Simulation summary

AuCdAlTe3 (Cm) was studied in r2SCAN meta-GGA, where its mass density equals 6.262 g/cm³, its average distance from each atom to its closest neighbor equals 2.674 Å, its lattice parameter a equals 14.79 Å, its b equals 4.480 Å, its cell length c equals 6.379 Å and its β (conventional cell) equals 115.5 degrees.
Within LDA (VWN), CsPbI3 (R-3c) is found to have a computed minimum direct band gap of 1.617 eV.